PBEsol run on MgBeO2 (space group Cm) finished: longitudinal acoustic velocity (polycrystalline average) = 8.750 km/s, transverse acoustic velocity v_T in polycrystalline form = 4.399 km/s, Debye temperature derived from elastic moduli = 700.3 K
PBEsol run on W2CoIrNi2Si6 (space group Fmm2) finished: longitudinal acoustic velocity (polycrystalline average) = 5.554 km/s, transverse acoustic velocity v_T in polycrystalline form = 2.726 km/s, Debye temperature derived from elastic moduli = 375.8 K